Calculations on RaCd₂P₂ [#164] with r2SCAN+rVV10 yield a ΔEf of -0.68 eV/atom.
With r²SCAN, we obtain for La₂ZnGa₃ [#69] a ΔEf of -0.71 eV/atom.
With r2SCAN+rVV10, we obtain for Sc₂Se₂S [#70] a ΔEf of -2.05 eV/atom.
With r²SCAN, we obtain for TaW₄Si₁₀ [#139] a ΔEf of -0.33 eV/atom.
Calculations on La2NiSn6 [Amm2] with r²SCAN yield a ΔEf of -0.58 eV/atom.
With r²SCAN, we obtain for LaNi₂P₂ [#139] a ΔEf of -1.06 eV/atom.
With r2SCAN+U, we obtain for InCrO3 [Pnma] a ΔEf of -2.12 eV/atom.
Calculations on Pt₅B₂ [#15] with r²SCAN yield a ΔEf of -0.22 eV/atom.
Calculations on layered LiNbO₂ with r²SCAN yield a ΔEf of -2.62 eV/atom.
With r2SCANh, we obtain for anti-Ruddlesden–Popper Ca₄As₂O a ΔEf of -1.97 eV/atom.
Calculations on TiMnSn4 [P6222] with r²SCAN yield a ΔEf of -0.11 eV/atom.
With r2SCAN+rVV10, we obtain for BeAl₂SiN₄ [#121] a ΔEf of -1.52 eV/atom.
Calculations on Mn₃FeGe₄ [#146] with r²SCAN yield a ΔEf of -0.02 eV/atom.
Calculations on CaGa₃ [#221] with r²SCAN yield a ΔEf of -0.29 eV/atom.
Calculations on Ga₄V₂O₉ [#165] with HSE06 yield a ΔEf of -2.19 eV/atom.
Calculations on Os2Ge3 [P-4c2] with HSE06 yield a ΔEf of -0.17 eV/atom.